Simulation summary

Crystal & Space group & experiment & Method & Result \\
\hline
ringwoodite (Mg$_{2}$SiO$_{4}$) & - & Mg2SiO4 (forsterite, Pnma): band gap = 8.8 eV (298 K, approximate value) & hybrid DFT (HSE06) & calculated bandgap energy 7.00 eV \\
MgZn$_{5}$SSe$_{5}$ & Pm, no. 6 & - & MACE-MPA-0+D3(BJ) (machine-learned potential) & minimum optical phonon frequency ω$_{min}$ at the Γ point (imaginary modes negative) 45.39 cm-1 \\